First-principles data

O vacancy with added N near the amorphous SiO2/amorphous InGaZnO4 interface, 0.7 Å into the amorphous InGaZnO4 from interface 2
functional: r2SCAN
remark: one site in one model; one charge is only metastable; the glass itself may hold the carrier; includes a wider rearrangement of the stack; its depth differs with its charge; the same calculation in HSE06 missed its lab check
(+3/+2) charge transition level above the a-InGaZnO4 VBM: -0.36 eV

O vacancy with added S near the amorphous Al2O3/amorphous InGaZnO4 interface, 1.5 Å into the amorphous InGaZnO4 from interface 1
functional: HISS
remark: one site in one model; the same calculation in HSE06 missed its lab check
(+2/0) charge transition level above the a-InGaZnO4 VBM: 2.44 eV